Computed values

| Formula | Space group | System | Functional | Remark | Result |
|---|---|---|---|---|---|
| PdSSe | P21/c | neutral missing S atom, supercell of 24 atoms | DFT (r2SCAN) | - | calculated highest occupied to lowest unoccupied eigenvalue gap 0.000 eV |
| LiNiO7P2 | C2 | neutral missing O atom (site 2 of 4), pure-element reservoirs, 33-atom supercell | DFT (r2SCAN) | - | E_f 0.70 eV |
| HfO4V(010) slab | Cmmm | 9.9 Å thick film | DFT (r2SCAN) | - | surface formation energy 0.96 J/m^2 |
| Al9BaFe2 | P6/mmm | neutral Al self-interstitial, supercell of 24 atoms | DFT (r2SCAN) | - | near-Fermi-level density of states (DOS, window half-width ≈ 0.4 eV) 0.420 states/eV per atom |
| Al2NP(10-10) slab | R-3m | 4.6 Å thick film | PBE+D3(BJ) | - | electron work function 4.83 eV |
| In3AsSb2 | Imm2 | (010) surface, 20.3 Å film | DFT (r2SCAN) | - | calculated energy band gap 0.40 eV |
| BiSbSe3 | R3m | two-dimensional (2D) nanosheet, 1L | r2SCAN+D3(BJ) | doubtful | IP 5.82 eV |
| AuAg | R-3m | (11-20) surface, 4.4 Å film | PBE+rVV10L | doubtful | near-Fermi-level density of states (DOS, window half-width ≈ 0.2 eV) 0.298 states/eV per atom |
| Cl4MgZn | C2/m | two-dimensional (2D) nanosheet, 4-layer-thick film | HSE06@PBE | - | electron affinity χ 3.02 eV |
| Hf3N4Ti | P-1 | Zr substituting for Hf (site 2 of 2), +1.5% biaxial strain in the (010) plane (cubic {110}), 1 in 12 substituted | DFT (PBE) | doubtful | substitutional energy -0.12 eV |
| CNb | I4/mmm | B substituting for C, doped at 1 in 16, biaxially strained by +1.6% in the (001) plane | DFT (PBEsol) | - | substitutional energy 0.09 eV |
| In6SSe4Te | Cm | two-dimensional (2D) nanosheet, 1L | HSE06@PBE | - | calculated energy band gap 1.78 eV |
| Al2GaInO6 | Cm | - | DFT (PBE) | - | a-axis length 12.63 angstrom; length of lattice vector b 3.111 angstrom; unit-cell parameter c 5.890 angstrom; ρ 4.912 g/cm3; average distance from each atom to its closest neighbor 1.840 angstrom; average bond length from Ga to its 4 closest atoms 2.025 angstrom |
| CSi3 | Fmm2 | - | DFT (LDA) | - | near-Fermi-level density of states (DOS, window half-width ≈ 0.4 eV) 0.243 states/eV per atom; max. Γ phonon freq. (computed cell) 719.1 1/cm; ΔH_mix from the I4/mmm end members Si and C 108.2 meV atom⁻¹ |
| Cu3Pt(010) slab | C2/m | 4.1 Å thick film | DFT (PBEsol) | doubtful | near-Fermi-level density of states (DOS, window half-width ≈ 0.2 eV) 0.508 states/eV per atom |
| Cu3AgI4 | P-43m | Te substituting for I, 25% Te | DFT (PBEsol) | - | a-axis length 6.026 angstrom; volume change per atom -1.582 % |